tetragonal Ti3Ag2 (I4/mmm, tetragonal) / r²SCAN / largest local moment 1.17 Bohr magnetons / μ0M 0.06 T / unsigned degree of spin polarisation at EF 31 % / energy gain of the FM state over the most stable alternative spin configuration -87 meV per magnetic atom
tetragonal Fe5Pd (P4/mmm, tetragonal) / r²SCAN (remark: the magnetic order is undecided) / largest local moment 3.14 Bohr magnetons / μ0M 2.25 T / unsigned degree of spin polarisation at EF 61 % / energy gain of the FM state over the most stable alternative spin configuration 4 meV per magnetic atom
tetragonal CeOs2Si2 (I4/mmm, tetragonal) / r²SCAN / largest local moment 0.80 Bohr magnetons / μ0M 0.13 T / unsigned degree of spin polarisation at EF 41 % / energy gain of the FM state over the most stable alternative spin configuration 17 meV per magnetic atom
cubic Cu6MnTaSe8 (F-43m, cubic) / r²SCAN / largest local moment 2.92 Bohr magnetons / μ0M 0.00 T / energy gain of the FM state over the most stable alternative spin configuration -30 meV per magnetic atom
tetragonal Ca8PbBi5 (I-4, tetragonal) / r2SCAN+rVV10 / largest local moment 0.58 Bohr magnetons / μ0M 0.00 T / energy gain of the FM state over the most stable alternative spin configuration -109 meV per magnetic atom
Ni2Mn3O8 (C2/m) / HSE / largest local moment 2.58 Bohr magnetons / μ0M 0.45 T / energy gain of the FM state over the most stable alternative spin configuration -55 meV per magnetic atom
Sc7Au2Se2 (Imm2) / r²SCAN (remark: the magnetic order is undecided) / largest local moment 0.26 Bohr magnetons / μ0M 0.11 T / unsigned degree of spin polarisation at EF 33 % / energy gain of the FM state over the most stable alternative spin configuration 1 meV per magnetic atom
La2CoSn4 (Amm2) / r²SCAN / largest local moment 1.32 Bohr magnetons / μ0M 0.00 T / unsigned degree of spin polarisation at EF 0.00 % / energy gain of the FM state over the most stable alternative spin configuration -23 meV per magnetic atom
monoclinic V6O13 (hexavanadium tridecaoxide) (C2/m, monoclinic) / r2SCAN+U (remark: the magnetic order is undecided) / largest local moment 0.80 Bohr magnetons / μ0M 0.21 T / unsigned degree of spin polarisation at EF 100 % / energy gain of the FM state over the most stable alternative spin configuration 1 meV per magnetic atom
rhombohedral Ce3VO6 (R-3, rhombohedral) / r²SCAN / largest local moment 2.03 Bohr magnetons / μ0M 0.39 T / energy gain of the FM state over the most stable alternative spin configuration 10 meV per magnetic atom
monoclinic Co3PdO6 (P2/m, monoclinic) / r²SCAN / largest local moment 2.52 Bohr magnetons / μ0M 0.00 T / energy gain of the FM state over the most stable alternative spin configuration -54 meV per magnetic atom
Zr6CoGa2 (P-62m) / r²SCAN / largest local moment 0.14 Bohr magnetons / μ0M 0.10 T / unsigned degree of spin polarisation at EF 11 % / energy gain of the FM state over the most stable alternative spin configuration 5 meV per magnetic atom
tetragonal K2NaVOF5 (I4mm, tetragonal) / r2SCAN+U (remark: the magnetic order is undecided) / largest local moment 0.74 Bohr magnetons / μ0M 0.08 T / energy gain of the FM state over the most stable alternative spin configuration 0.0 meV per magnetic atom
SrRu2Zn2B (P4/mmm) / r²SCAN (remark: the magnetic order is undecided) / largest local moment 0.25 Bohr magnetons / μ0M 0.07 T / unsigned degree of spin polarisation at EF 33 % / energy gain of the FM state over the most stable alternative spin configuration 0.0 meV per magnetic atom
orthorhombic MgV2O5 (Cmcm, orthorhombic) / PBE0 / largest local moment 0.69 Bohr magnetons / μ0M 0.00 T / energy gain of the FM state over the most stable alternative spin configuration -7 meV per magnetic atom
orthorhombic Sr3Ag2O5 (Immm, orthorhombic) / HSE / largest local moment 0.31 Bohr magnetons / μ0M 0.00 T